Calculated properties

## F1 Na5 Nd4 O16 Si4 (space group I-4, tetragonal)
r2SCAN results
B_0: 101 GPa

## Bi1 La6 Te5 (space group C2/m, monoclinic)
r²SCAN+rVV10 results
B_0: 59 GPa

## Au1 Pb4 Rb3 (space group Pmmn, orthorhombic)
r2SCAN results
B_0: 14 GPa

## Gd1 K1 Na1 Nb1 O5 (space group P4/nmm, tetragonal)
r2SCAN results
B_0: 86 GPa